First-principles data

Cs2MgTe2 (Ibam) by r2SCAN+rVV10 → G-modulus 5 GPa, Young's modulus E 13 GPa
Sn3WS5 (Pc) by HSE06+D3 → computed direct band gap 1.21 eV, bandgap calculated with spin–orbit coupling (SOC) 0.80 eV, mass density 6.06 g cm⁻³, energy relative to competing phases 40 meV/atom
W3Ir2Pt3 (Amm2), (011) surface by r2SCAN → surface energy per unit area 2.62 J m-2
Mn2Sc3AlO8 (P4332), (100) surface by r2SCAN → valence band maximum below the vacuum level 4.27 eV
Rb2VSe3 (Cmcm) by HSE06 → computed direct band gap 1.36 eV, bandgap calculated with spin–orbit coupling (SOC) 1.36 eV
AlSiAsO6 (P42nm) by r2SCAN → average volume per atom 8.5 Å^3/atom
Cs8BaNi5Te10 (Cm) by r2SCAN+rVV10 → average volume per atom 35.7 Å^3/atom
ReAl (P4/nmm) by r2SCAN → mass density 12.55 g cm⁻³, energy relative to competing phases -25 meV/atom, cohesive energy E_c 5.93 eV atom⁻¹, total density of states (TDOS) at E_F 0.15 per eV per atom
AlTi9N12 (C2/m) by r2SCAN → mass density 4.73 g cm⁻³, energy relative to competing phases 57 meV/atom, cohesive energy E_c 6.41 eV atom⁻¹, total density of states (TDOS) at E_F 0.23 per eV per atom
Ca2PdAu (Fm-3m) by r2SCAN → computed bandgap energy 0.00 eV
BaInCl (R-3m) by r2SCAN+rVV10 → mass density 4.68 g cm⁻³, energy relative to competing phases 103 meV/atom, cohesive energy E_c 3.80 eV atom⁻¹, total density of states (TDOS) at E_F 0.20 per eV per atom
MgZnSi2O6 (R3), (11-26) surface by r2SCAN (remark: may be polar) → surface energy per unit area 1.16 J m-2
Hf3SnO8 (C2/c) by r2SCAN, of the electrons alone, at long wavelengths → n_max − n_min 0.070, refractive index 2.075
Zr6Pd16Si7 (Fm-3m), (100) surface by r2SCAN → surface energy per unit area 1.71 J m-2
Ag2Al2SeS3 (C2) by r2SCAN+rVV10 → average volume per atom 21.7 Å^3/atom
Y2ScInN4 (P2/c) by r2SCAN → B_0 180 GPa